## 5-layer stack of BN in Ab Ca Ac Ca Ac stacking, stacking notation starts at the bottom, capitals mark anions
optB86b-vdW results
remark: not checked against measurements
mean on-site electrostatic potential of layer 2 with respect to that of layer 1 (layers labeled from the bottom): -114.5 mV
mean on-site electrostatic potential of layer 3 with respect to that of layer 2 (layers labeled from the bottom): -1.0 mV
mean on-site electrostatic potential of layer 4 with respect to that of layer 3 (layers labeled from the bottom): -1.1 mV
mean on-site electrostatic potential of layer 5 with respect to that of layer 4 (layers labeled from the bottom): -23.9 mV

## vdW stack of 4 MoS2 monolayers in an AbA/BcB/CbC/AcA arrangement, stacking notation starts at the bottom, capitals mark anions
r²SCAN+rVV10 results
remark: not checked against measurements
mean on-site electrostatic potential of layer 2 with respect to that of layer 1 (layers labeled from the bottom): -47.4 mV
transferred electron density Δn from layer 1 (lower) to layer 2 (upper): 1.69 ×10¹² cm⁻²
mean on-site electrostatic potential of layer 3 with respect to that of layer 2 (layers labeled from the bottom): 0.0 mV
transferred electron density Δn from layer 2 (lower) to layer 3 (upper): 0.00 ×10¹² cm⁻²
mean on-site electrostatic potential of layer 4 with respect to that of layer 3 (layers labeled from the bottom): 47.4 mV
transferred electron density Δn from layer 3 (lower) to layer 4 (upper): -1.69 ×10¹² cm⁻²

## 4-layer stack of H-MoTe2 in AbA BcB CbC BcB stacking, stacking notation starts at the bottom, capitals mark anions
optB86b-vdW results
remark: not checked against measurements
mean on-site electrostatic potential of layer 2 with respect to that of layer 1 (layers labeled from the bottom): -44.4 mV
mean on-site electrostatic potential of layer 3 with respect to that of layer 2 (layers labeled from the bottom): -1.8 mV
mean on-site electrostatic potential of layer 4 with respect to that of layer 3 (layers labeled from the bottom): -9.1 mV

## a 5-layer stack of WSe2 in AbA BcB AbA BcB CaC stacking, sites lettered from the bottom, anions in capitals
optB86b-vdW results
remark: not checked against measurements
mean on-site electrostatic potential of layer 2 with respect to that of layer 1 (layers labeled from the bottom): -39.3 mV
mean on-site electrostatic potential of layer 3 with respect to that of layer 2 (layers labeled from the bottom): 47.7 mV
mean on-site electrostatic potential of layer 4 with respect to that of layer 3 (layers labeled from the bottom): -49.7 mV
mean on-site electrostatic potential of layer 5 with respect to that of layer 4 (layers labeled from the bottom): -58.6 mV

## 4L-WS2 with an AbA–BcB–CaC–AbA stacking sequence, stacking notation starts at the bottom, capitals mark anions
r²SCAN+rVV10 results
remark: not checked against measurements
mean on-site electrostatic potential of layer 2 with respect to that of layer 1 (layers labeled from the bottom): -46.4 mV
transferred electron density Δn from layer 1 (lower) to layer 2 (upper): 1.60 ×10¹² cm⁻²
mean on-site electrostatic potential of layer 3 with respect to that of layer 2 (layers labeled from the bottom): -54.6 mV
transferred electron density Δn from layer 2 (lower) to layer 3 (upper): 1.68 ×10¹² cm⁻²
mean on-site electrostatic potential of layer 4 with respect to that of layer 3 (layers labeled from the bottom): -60.4 mV
transferred electron density Δn from layer 3 (lower) to layer 4 (upper): 1.70 ×10¹² cm⁻²